1. Ti3MnC2 in P63/mmc, double counting: fixed, bands: r2scan, kelvin: 600: r²SCAN+DMFT at 600 K with a fixed double counting magnetic ions' share of the states at the poorer edge of the gap by DMFT, taken as 0 if there is no gap or a wide band sets it 0.00 %
2. Ge2Te in No. 63: r²SCAN+rVV10 magnetic moment 0.00 μB per atom
3. Be4MnO5 in Cmc21: r²SCAN+U volume 7.8 Å³ per atom
4. NbAlAgAcO6 in No. 146: r²SCAN volume 11.9 Å³ per atom
5. LiCu3Mn5O12 in P2/m: r²SCAN+U density 4.91 g/cm³, energy above competing phases 74 meV/atom
6. Mo2Gd2O7 in No. 88: r²SCAN+U calculated least direct gap 1.21 eV
7. Al4LaSi3 in No. 187: r²SCAN volume 19.2 Å³ per atom
8. Be3Mn in No. 59: r²SCAN bulk modulus 110 GPa
9. WRu2O6 in No. 141: r²SCAN calculated band gap 0.54 eV
10. AgCo2Zr in No. 143: r²SCAN formation energy -0.11 eV per atom
11. Nb2Sr2O5 in No. 139: r²SCAN (remark: the magnetic order is undecided) magnetic moment 0.01 μB per atom
12. Cs2Ag2PaTe4 in C222: HSE calculated least direct gap 2.43 eV, calculated band gap with spin-orbit coupling 2.26 eV